First-principles data

With DFT (r2SCAN), we obtain for cubic Cr4GaCuSe8 (F-43m, #216) (calculated at 600 K) a median free path (heat carriers) of 49 nm, a median speed (heat carriers) of 2.4 km/s and a median lifetime (heat carriers) of 16 ps.